Computed values

K6O7Si2 (P21/c), neutral H interstitial, 30 atoms/cell | WC | net spin magnetisation per cell: 0.993 Bohr magnetons | max. atomic spin moment ms: 0.440 Bohr magnetons
ordered Hf0.75Ti0.25O2 (P-43m), neutral O vacancy defect (4-fold site), 24 atoms/cell | PBEsol | theoretical width of the largest electronic gap close to EF: 2.490 eV | theoretical energy gap between occupied and unoccupied states: 0.767 eV